(0001) surface of fluorinated α-Al₂O₃, 10.2 F atoms/nm², reaction Al(NH3)* + 3 F* → Al vacancy + AlF3(NH3)(g) at a top Al atom (originally bonded to 3 F and 3 O), rebuilt surface, 1.37 nm² simulation cell by rev-vdW-DF2//r2SCAN+rVV10 (remark: not checked against measurements; a state may be metastable; the starting site has a lower form; the surface has many rebuilt forms, and lower ones may exist) => desorption energy of the etch product 4.43 eV